Calculated properties

Q: What does DFT (LDA) give for the (1 1 1̄) surface of NaHgGe (sodium mercury germanide) [P2₁/c, no. 14]?
A: The surface energy is 0.58 J/m².